[r2SCAN+rVV10] a single Pd adatom on Cu(111) (remark: this method missed its lab check on metal adatoms): adsorption energy relative to the free atom (negative = bound) = -3.548 eV
[PBEsol] single Mo adatom on one pseudomorphic layer of Ag grown on Ru(0001) (remark: the same calculation in r2SCAN+rVV10 missed its lab check on metal adatoms; the added element's arrangement is assumed): adsorption energy relative to the free atom (negative = bound) = -2.305 eV
[PBEsol] single Cu adatom on Mo(110) with Ti in a quarter of its top layer (remark: the same calculation in r2SCAN+rVV10 missed its lab check on metal adatoms; the added element's arrangement is assumed): adsorption energy relative to the free atom (negative = bound) = -3.810 eV
[PBEsol] single adsorbed molybdenum atom on a pseudomorphic molybdenum double layer supported on W(110) (remark: the same calculation in r2SCAN+rVV10 missed its lab check on metal adatoms; the added element's arrangement is assumed): adsorption energy relative to the free atom (negative = bound) = -5.873 eV